Calculated properties

Hf2TaC3 (I4/mmm, #139), (001) surface plane, 13.7 Å film
functional: PBEsol
remark: doubtful: it includes the strain energy of another functional's geometry
surface formation energy: 1.9 J/m2

ordered Ga0.75Al0.25P0.5As0.5 (Cm, #8), (010) surface plane, 8.0 Å film
functional: MACE-MPA-0 (machine-learned potential)
surface formation energy: 0.6 J/m2